{"compound": "orthorhombic PtAu₂Zn", "space_group": "Cmm2", "method": "r²SCAN", "electronic density of states near the Fermi level (within about 0.4 eV) [states/eV per atom]": 0.285}
{"compound": "monoclinic La₃Y₃InGa₂Ge₃", "space_group": "C2", "system": "+3% biaxial strain in the (001) plane", "method": "PBEsol", "remark": "without LO-TO splitting", "ω_max(Γ) [1/cm]": 182}
{"compound": "Ta2TiV2N5", "space_group": "P3m1", "method": "PBEsol", "ΔE_f [eV/atom]": -1.35}
{"compound": "orthorhombic Ba₂WO₅", "space_group": "Pnma", "system": "+3% uniaxial strain along [001]", "method": "r²SCAN", "cell volume per atom [A^3/atom]": 15.6}